Computed values

crystal & case & method & Nb 5s share of the orbital emptied by vertical ionization [%] & Nb 4d share of the orbital emptied by vertical ionization [%] & root-mean-square radius of the orbital emptied by vertical ionization [Å] \\
\hline
gaseous Nb(OEt)2 & name: diethoxoniobium & ωB97M-V//ωB97X-D3(BJ) & 57 & 37 & 1.8 \\